1. Sc2Ir5GaB2 (space group P4/mbm): r2SCAN E_form -0.9 eV/atom